Computed values

tetragonal Sc3BC3 (110) surface (space group P4/mmm, no. 123), t_film = 4.7 Å by DFT-LDA → density of states N(E) averaged over approximately E_F ± 0.2 eV 0.133 states/eV per atom
cubic PtMgAs (110) surface (space group F-43m, no. 216), t_film = 10.7 Å by GGA-PBEsol → density of states N(E) averaged over approximately E_F ± 0.2 eV 0.337 states/eV per atom